Computed values

amorphous SiO2 with a surface F coverage of 4.1 nm⁻², etch step (*O)3SiF + H2O(g) → (*O)2SiF(OH) + *OH (H2O breaking the Si-O back bond), reacting Si: initial d(Si-F) = 1.56 Å, d(Si-O) = 1.61, 1.62, 1.64 Å, 1.62 Å bond broken, 1.45 nm² supercell by HSE06-D3(BJ)//r2SCAN+rVV10 (remark: r2SCAN+rVV10 missed its lab check on barriers; one patch of a glass that a learned potential made; one site of one small amorphous model; the surface is metastable, as it has a lower form) => reaction barrier measured from the adsorbed initial state 1.22 eV, ΔE‡ measured from the separated reactants 0.97 eV, reverse activation barrier 2.00 eV, effective barrier (largest energy rise from an earlier to a later state along the pathway) 1.22 eV